{"compound": "stepped Si(001)-(2×1) with rebonded SB steps, H-terminated except at the reaction site", "system": "reaction C2H2(g) → C2H2* (addition to dangling bonds; one C atom bonds to each site) at two neighbouring rebonded atoms at a step's foot (bare Si and bare Si), 4.73 nm² cell", "method": "HSE06-D3(BJ)//r2SCAN+rVV10", "remark": "r2SCAN+rVV10 missed its lab check on barriers; a barrierless path may exist", "activation energy with respect to the adsorbed reactant [eV]": 0.06, "relative energy of the transition state (zero = separated reactants) [eV]": -0.94, "reverse barrier [eV]": 2.47, "energetic span δE, max(Ej − Ei) with state j after state i [eV]": 0.06}
{"compound": "(0001) face of 4H-SiC with one hydrogen atom bonded to every surface silicon atom", "system": "etch step (*C)3SiH + H(g) → (*C)2SiH2 + *C• (H• breaking the Si-C back bond, from the Si side), 0.98 nm² cell", "method": "HSE06-D3(BJ)//r2SCAN+rVV10", "remark": "this method missed its lab check on barriers; a lower path may exist; on the hexagonally stacked one of this polytype's two terraces; semilocal DFT tends to lower or remove radicals' barriers", "reaction barrier measured from the adsorbed initial state [eV]": 0.64, "transition state energy ETS referenced to the free reactants [eV]": 0.63, "reverse barrier [eV]": 0.10, "overall barrier height (largest energy of any state relative to any preceding state) [eV]": 0.64}
{"compound": "AlN(11-20) surface without adsorbates", "system": "reaction Mg (adatom) + Al (top layer) → Mg (top layer) + Al (adatom) (an adatom's exchange into the top layer), 1.07 nm² cell", "method": "HSE06-D3(BJ)//r2SCAN+rVV10", "remark": "not checked against measurements", "Ea [eV]": 1.69, "reverse barrier [eV]": 1.04}
{"compound": "otherwise H-passivated Ge(001)-2×1 surface", "system": "reaction SiH2Cl* + H* → SiH2* + HCl(g) (elimination from an adsorbed fragment; the group's Cl leaves with the other site's H) at neighbouring atoms of two dimers in one row (Ge-SiH2Cl and Ge-H), 2.56 nm² cell", "method": "RPBE//r2SCAN+rVV10", "remark": "not checked against measurements", "reaction barrier referenced to the starting point of the path [eV]": 2.38}
{"compound": "AlN(10-10), with one NH2 on each top Al and one H on each top N", "system": "reaction N-H* + N-Hf(NH2)3* → (N)2Hf(NH2)2* + NH3 (condensation; following N-H* + HfCl4 → N-HfCl3* + HCl and then N-HfCl3* + NH3 → N-HfCl2(NH2)* + HCl and then N-HfCl2(NH2)* + NH3 → N-HfCl(NH2)2* + HCl and then N-HfCl(NH2)2* + NH3 → N-Hf(NH2)3* + HCl; the grafted Hf is bonded to one NH and one NH2 of the surface), 0.93 nm² cell", "method": "rev-vdW-DF2//r2SCAN+rVV10", "remark": "not checked against measurements", "Ea [eV]": 0.45, "reverse reaction barrier relative to the adsorbed product state [eV]": 0.24, "ΔE‡_overall, largest rise from any state to a subsequent one, desorption step included [eV]": 1.36}
{"compound": "a-Si3N4 with 4.3 NH2/nm² and 4.3 NH/nm²", "system": "reaction Ru(PhEt)(Et-chd) → Ru(PhEt)* + Et-chd (Ru(PhEt)(Et-chd) = (1-ethyl-1,4-cyclohexadiene)(ethylbenzene)ruthenium), 1.16 nm² cell", "method": "r2SCAN+rVV10", "remark": "this method missed its lab check on barriers; a lower path may exist; an approximate top, which may be no true saddle; crowded by its periodic images; its edge-sharing tetrahedra may be unusually reactive; one patch of a glass that a learned potential made; the slab has a lower form", "energy barrier with respect to the adsorbed state [eV]": 2.09}
{"compound": "Si0.5Ge0.5(100)-(2×1) with its dimer atoms each bearing one H", "system": "etch step (*Si)2GeF2 + HF(g) + H2O(g) → (*Si)GeF3 + *SiH + H2O(g) (HF breaking the Ge-Si back bond, with H2O as the proton's relay; once the site has reacted with 1 HF), at a site where one Ge atom starts bonded to F at 1.74, F at 1.76, Si at 2.39, Si at 2.39 Å, 1.22 nm² cell", "method": "HSE06-D3(BJ)//r2SCAN+rVV10", "remark": "r2SCAN+rVV10 missed its lab check on barriers; a lower path may exist; one random arrangement of the alloy", "reaction barrier with respect to the adsorbed reactant [eV]": 2.07, "apparent activation barrier relative to the separated reactants [eV]": 1.19, "activation energy of the reverse reaction, measured from the adsorbed products [eV]": 1.37}
{"compound": "clean gold (111) surface", "system": "reaction MoCl5 → MoCl4* + Cl* (dissociative adsorption), 1.16 nm² cell", "method": "rev-vdW-DF2//r2SCAN+rVV10", "remark": "r2SCAN+rVV10 missed its lab check on barriers", "activation energy with respect to the adsorbed reactant [eV]": 0.39, "relative energy of the transition state (zero = separated reactants) [eV]": -0.69, "reverse barrier [eV]": 0.08, "energetic span δE, max(Ej − Ei) with state j after state i [eV]": 0.39}
{"compound": "methylated amorphous SiO2 (a model of SiOCH), with 2.8 Si-CH3 and 1.4 OH per nm², carrying the product of Ru(chd)(CO)3 → Ru(chd)(CO)2* + CO", "system": "reaction Ru(chd)(CO)2* + H2 → RuH(CO)2(chd·H)* (and then RuC8H10O2 leaves to the gas), 1.45 nm² cell", "method": "ωB97M-V//r2SCAN+rVV10", "remark": "not checked against measurements; one patch of a glass that a learned potential made; the slab may have a lower form", "energy barrier with respect to the adsorbed state [eV]": 0.42, "ΔETS (vs. separated reactants) [eV]": 0.33, "largest barrier from a minimum on the path itself [eV]": 0.74, "reaction energy from the separated reactants to the adsorbed products [eV]": -0.65, "overall energy change of reaction from isolated reactants to isolated products [eV]": 0.07, "product desorption energy [eV]": 0.72}
{"compound": "a-MoO3 surface (4.1 OH nm⁻²) representing the native oxide of molybdenum", "system": "reaction AcOH → OAc* + H* (by O-H scission; AcOH = acetic acid), 1.46 nm² cell", "method": "optB88-vdW//r2SCAN+rVV10", "remark": "r2SCAN+rVV10 missed its lab check on barriers; a lower path may exist; one patch of a glass that a learned potential made", "energy barrier with respect to the adsorbed state [eV]": 0.68, "ΔETS (vs. separated reactants) [eV]": -0.47}
{"compound": "clean TiN(100)", "system": "reaction Hf(NMe2)4 → C8H23HfN4* + H* (by C-H scission, on the surface's metal atoms; Hf(NMe2)4 = tetrakis(dimethylamido)hafnium) at a full inhibitor layer of butanethiol (bound by BuSH → C4H9S* + ½ H2; 5.6 per nm²), 1.78 nm² cell", "method": "optB88-vdW//r2SCAN+rVV10", "remark": "not checked against measurements; from a constrained structure, not a true saddle; its electronic state is in doubt; the inhibitors move aside, over an unknown barrier; the reference layer relaxed to a lower form", "energy barrier with respect to the adsorbed state [eV]": 5.63}
{"compound": "α-AlF3(01-12) plus one AlF3 unit", "system": "ligand transfer F* + AlCl2(CH3) → Cl* + AlFCl(CH3), which hands Cl to the added Al atom (originally bonded to 5 F), 1.92 nm² cell", "method": "r2SCAN+rVV10", "remark": "this method missed its lab check on barriers; a higher saddle may lie on the way; a lower path may exist; the barrier may be largely the molecule's release from another site", "reaction barrier with respect to the adsorbed reactant [eV]": 3.02, "apparent activation barrier relative to the separated reactants [eV]": 0.21, "activation energy of the reverse reaction, measured from the adsorbed products [eV]": 1.81, "max_(i<j) (Ej − Ei) along the reaction path, including desorption [eV]": 3.12}
{"compound": "W(110) bearing 3.5 terrace Cl per nm²", "system": "etch step *WOCl3 + *Cl → WOCl4(g) (the W is an adatom, and takes Cl from the terrace), 1.13 nm² cell", "method": "RPBE//r2SCAN+rVV10", "remark": "not checked against measurements; the products lie above the transition state; the saddle covers only part of the step; the saddle may be that of another motion", "activation energy referenced to the starting configuration of the path [eV]": 0.78, "max_(i<j) (Ej − Ei) along the reaction path, including desorption [eV]": 3.38}
{"compound": "(110)-oriented rutile TiO2 whose chlorinated surface holds 2.6 terminal and 2.6 bridging Cl ligands per square nanometre", "system": "etch step *TiCl2 + HCl(g) → *TiCl2-Cl + H (on 1 O) (HCl splitting its H-Cl bond), at a site where one Ti atom starts bonded to O at 1.83, O at 1.84, O at 1.96, O at 2.01, Cl at 2.47, Cl at 2.50 Å, 1.15 nm² cell", "method": "r2SCAN+rVV10", "remark": "not checked against measurements; a higher saddle may lie on the way; includes the strain of a crowded layer; sensitive to the slab's thickness; the saddle covers only a later part of the step", "reaction barrier with respect to the adsorbed reactant [eV]": 1.31, "apparent activation barrier relative to the separated reactants [eV]": 0.62, "highest overall barrier between any state and a later state on the energy profile [eV]": 1.31}
{"compound": "bare Mo(110)", "system": "reaction MoO2Cl2 → MoO2Cl* + Cl* at a full inhibitor layer of 1,3-dimethylimidazol-2-ylidene (bound by IMe → C5H7N2* + ½ H2; 2.6 per nm²), less one molecule per cell,, 1.54 nm² cell", "method": "r2SCAN+rVV10", "remark": "not checked against measurements; a structure isn't fully relaxed; from a constrained structure, not a true saddle", "energy barrier with respect to the adsorbed state [eV]": 0.98}
{"compound": "GaN(10-10) surface without adsorbates", "system": "reaction NH3(g) → NH2* + H* (dissociative adsorption; NH2 goes to the Ga atom and H to the N atom) at two bonded surface atoms (bare Ga and bare N), 1.32 nm² cell", "method": "ωB97M-V//r2SCAN+rVV10", "remark": "r2SCAN+rVV10 missed its lab check on barriers", "activation energy with respect to the adsorbed reactant [eV]": 0.93, "relative energy of the transition state (zero = separated reactants) [eV]": -0.69}
{"compound": "hydroxyl-covered α-Al2O3(0001) surface bearing 15.3 bridging OH groups nm⁻²", "system": "reaction O-H* + Al(OiPr)3 → O-Al(OiPr)2* + iPrOH (first ligand exchange), 1.37 nm² cell", "method": "HSE06-D3(BJ)//r2SCAN+rVV10", "remark": "r2SCAN+rVV10 missed its lab check on barriers", "activation energy with respect to the adsorbed reactant [eV]": 0.40, "relative energy of the transition state (zero = separated reactants) [eV]": -2.76}
{"compound": "clean C54-TiSi2(001) surface", "system": "reaction Hf(NMe2)4 → Hf(NMe2)3* + NMe2* (Hf(NMe2)4 = tetrakis(dimethylamido)hafnium), 1.57 nm² cell", "method": "optB88-vdW//r2SCAN+rVV10", "remark": "r2SCAN+rVV10 missed its lab check on barriers; the slab has a lower form", "energy barrier with respect to the adsorbed state [eV]": 0.63, "ΔETS (vs. separated reactants) [eV]": -2.70}
{"compound": "hydroxylated m-HfO2(001) (7.6 bridging OH nm⁻²)", "system": "reaction O-H* + ZrCp(NMe2)3 → O-Zr(C5H5)(NMe2)2* + HNMe2 (first ligand exchange), 1.06 nm² cell", "method": "HSE06-D3(BJ)//r2SCAN+rVV10", "remark": "r2SCAN+rVV10 missed its lab check on barriers; a lower path may exist; crowded by its periodic images", "activation energy with respect to the adsorbed reactant [eV]": 0.29, "relative energy of the transition state (zero = separated reactants) [eV]": -1.27, "reverse reaction barrier relative to the adsorbed product state [eV]": 0.55}
{"compound": "clean Si(001)-2×1, strained by +1.5% in its plane", "system": "reaction Sn (second layer) + Si (top layer) → Sn (top layer) + Si (second layer) (direct exchange between the top two layers; the two bonded atoms swap places directly, with no adatom or vacancy to help), 2.44 nm² cell", "method": "r2SCAN+rVV10", "remark": "not checked against measurements; a bare dimer is flat rather than buckled in some state; on this stretched face a flat dimer may be lower", "Ea [eV]": 1.29, "reverse barrier height with respect to an intermediate [eV]": 1.73}
{"compound": "clean (0001) surface of ruthenium", "system": "reaction IMe → C5H7N2* + H* (by C-H scission; IMe = 1,3-dimethylimidazol-2-ylidene), 1.01 nm² cell", "method": "rev-vdW-DF2//r2SCAN+rVV10", "remark": "r2SCAN+rVV10 missed its lab check on barriers", "energy barrier with respect to the adsorbed state [eV]": 0.68, "ΔETS (vs. separated reactants) [eV]": -2.08}
{"compound": "bare wz-ZnO(10-10) surface", "system": "reaction Hf(NMe2)4 → Hf(NMe2)3* + NMe2* (dissociative adsorption), 1.34 nm² cell", "method": "RPBE//r2SCAN+rVV10", "remark": "r2SCAN+rVV10 missed its lab check on barriers; a higher saddle may lie on the way; crowded by its periodic images; the saddle covers only a later part of the step", "activation energy with respect to the adsorbed reactant [eV]": -0.02, "relative energy of the transition state (zero = separated reactants) [eV]": -0.41, "reverse barrier [eV]": 0.23}
{"compound": "β-ZrF4(100) surface", "system": "ligand transfer F* + Si(CH3)3(NMe2) → NMe2* + SiF(CH3)3, which hands NMe2 to a top Zr atom (originally bonded to 6 F), 1.54 nm² cell", "method": "r2SCAN+rVV10", "remark": "this method missed its lab check on barriers; a lower path may exist", "reaction barrier with respect to the adsorbed reactant [eV]": 1.45, "apparent activation barrier relative to the separated reactants [eV]": -0.30, "activation energy of the reverse reaction, measured from the adsorbed products [eV]": 0.91, "max_(i<j) (Ej − Ei) along the reaction path, including desorption [eV]": 1.45}
{"compound": "otherwise clean Si(001)-2×1, with one P atom just under the site", "system": "reaction Cl* + H* → HCl(g) (recombinative desorption) at the two atoms of one dimer (Si-Cl and Si-H), 2.36 nm² cell", "method": "HSE06-D3(BJ)//r2SCAN+rVV10", "remark": "r2SCAN+rVV10 missed its lab check on barriers; its electronic state is in doubt; no saddle was found", "Ea [eV]": 2.96}
{"compound": "otherwise H-passivated Ge(001)-2×1 surface", "system": "reaction PH3(g) → PH2* + H* (dissociative adsorption; PH2 goes to the Ge atom and H to the Sn atom) at the two atoms of one dimer (bare Ge and bare Sn), 2.56 nm² cell", "method": "r2SCAN+rVV10", "remark": "this method missed its lab check on barriers", "activation energy with respect to the adsorbed reactant [eV]": 0.98, "relative energy of the transition state (zero = separated reactants) [eV]": -0.05, "reverse barrier [eV]": 1.31}
{"compound": "a-InGaZnO4 (6.9 OH/nm²)", "system": "reaction O-H* + BCl3 → O-BCl2* + HCl (first ligand exchange), 1.16 nm² cell", "method": "RPBE//r2SCAN+rVV10", "remark": "r2SCAN+rVV10 missed its lab check on barriers; a higher saddle may lie on the way; one patch of a glass that a learned potential made; other bonds change too; the products lie above the transition state; the saddle covers only part of the step", "ΔE‡ relative to the adsorbed reactants [eV]": 0.43, "transition state energy ETS referenced to the non-interacting reactants [eV]": -0.14, "effective activation barrier E_eff (maximum height of any state above any preceding state, desorption included) [eV]": 0.43}